We ran DFT-PBEsol on Ba2MgCu3Sb4 (C222) and found that its electronic DOS in a window of about ±0.4 eV centered on the Fermi energy is 0.160 states/eV per atom. We ran DFT-HSE06 on Ge on the Si site (GeSi) in C54-TiSi2 (substitution level 1/24) and found that its electronic DOS in a window of about ±0.4 eV centered on the Fermi energy is 0.291 states/eV per atom. When a neutral Al-on-Fe antisite in Fe2Al3 (I4/mmm) (25-atom cell) is calculated with PBEsol+SOC, the electronic DOS in a window of about ±0.4 eV centered on the Fermi energy is 0.605 states/eV per atom, the total spin magnetic moment of the cell is 0.002 μ_B and the maximum spin magnetic moment on a single atom is 0.002 μ_B. We ran DFT-r2SCAN on Ti substituting for Nb in Nb2Pt9Au (P4/mmm) (1 in 8) and found that its electronic DOS in a window of about ±0.4 eV centered on the Fermi energy is 0.496 states/eV per atom. We ran MGGAC on Cu on the Ag site (CuAg) (4-fold site) in CaAg5F8 (I-4) (substitution level 1/10) and found that its electronic DOS in a window of about ±0.4 eV centered on the Fermi energy is 0.253 states/eV per atom. We ran DFT-r2SCAN on Zr on the vanadium site (Zr(V)) in TaV2C2 (R-3m) (substitution level 1/14) and found that its electronic DOS in a window of about ±0.4 eV centered on the Fermi energy is 0.485 states/eV per atom. We ran DFT-r2SCAN on Ti8PbO9 (R3m) (far pair) and found that its electronic DOS in a window of about ±0.4 eV centered on the Fermi energy is 0.320 states/eV per atom and its pairwise interaction energy ΔE_int (positive = repulsive) is -0.356 eV. We ran DFT-r2SCAN on the neutral Au vacancy (VAu) (site 5 of 7) in MnAu14Ge (Amm2) (supercell size: 32 atoms) and found that its electronic DOS in a window of about ±0.4 eV centered on the Fermi energy is 0.336 states/eV per atom, its spin polarization near the Fermi level is -4.92 % and its maximum spin magnetic moment on a single atom is 4.407 μ_B. We ran HISS on ScZr9In2 (P4/mmm) and found that its electronic DOS in a window of about ±0.4 eV centered on the Fermi energy is 0.808 states/eV per atom. When Ge on the Al site (Ge(Al)) (14-fold site) in V2Al3 (C2/m) (with 5.56% germanium) is calculated with DFT-r2SCAN (remark: doubtful: the average over energy may be far from the value at the Fermi level itself, and can even change the other way), the electronic DOS in a window of about ±0.4 eV centered on the Fermi energy is 0.409 states/eV per atom. When a neutral Si-on-Li antisite (SiLi) in Li2IrSi3 (P63/mmc) (supercell size: 36 atoms) is calculated with AM05, the electronic DOS in a window of about ±0.4 eV centered on the Fermi energy is 0.195 states/eV per atom. When Ca3GaN (Pm-3m) is calculated with r²SCAN+D3(BJ), the electronic DOS in a window of about ±0.4 eV centered on the Fermi energy is 0.635 states/eV per atom. When NbPdGe (Pnma) is calculated with DFT (LDA), the electronic DOS in a window of about ±0.4 eV centered on the Fermi energy is 0.591 states/eV per atom. We ran DFT-r2SCAN on In2Ga3Sb5 (F222) and found that its electronic DOS in a window of about ±0.4 eV centered on the Fermi energy is 0.383 states/eV per atom. When a neutral Pt vacancy (11-fold site) in LaPt6Ga4 (P-6m2) (33-atom cell) is calculated with HISS, the electronic DOS in a window of about ±0.4 eV centered on the Fermi energy is 0.316 states/eV per atom. When Se substituting for Cl in Rb2WF4Cl2 (C2/m) (1 in 8) is calculated with optPBE-vdW, the electronic DOS in a window of about ±0.4 eV centered on the Fermi energy is 0.785 states/eV per atom. We ran DFT-r2SCAN on K on the Cs site (KCs) in tetragonal CsO2 (substitution level 1/8) and found that its electronic DOS in a window of about ±0.4 eV centered on the Fermi energy is 1.458 states/eV per atom. When a neutral Zr-on-V antisite in VZrCN (R-3m) (32-atom cell) is calculated with DFT-r2SCAN, the electronic DOS in a window of about ±0.4 eV centered on the Fermi energy is 0.390 states/eV per atom. We ran MS-B86bl on the neutral Ca vacancy (VCa) (next to 2 Au and 14 Zn) in Ca3Au2Zn9 (C2/m) (supercell size: 28 atoms) and found that its electronic DOS in a window of about ±0.4 eV centered on the Fermi energy is 0.379 states/eV per atom. When CaW2B6 (Immm) is calculated with DFT-HSE06, the electronic DOS in a window of about ±0.4 eV centered on the Fermi energy is 0.232 states/eV per atom. We ran DFT-PBEsol on Fe substituting for V in Zr2TiVN4 (R3m) (1 in 4) (remark: doubtful: the cells may differ in a second way, such as a distortion that only some of them made, so their differences needn't come from the stated change) and found that its electronic DOS in a window of about ±0.4 eV centered on the Fermi energy is 0.435 states/eV per atom. When Nb6RuAu (Pm-3) is calculated with HISS, the electronic DOS in a window of about ±0.4 eV centered on the Fermi energy is 0.583 states/eV per atom. When a neutral Rh-on-Ir antisite (RhIr) in Mg4IrRhSn2 (P-6m2) (supercell size: 32 atoms) is calculated with BEEF-vdW, the electronic DOS in a window of about ±0.4 eV centered on the Fermi energy is 0.388 states/eV per atom. We ran r²SCAN+SOC on La3Ga3Al8 (Immm) and found that its electronic DOS in a window of about ±0.4 eV centered on the Fermi energy is 0.322 states/eV per atom.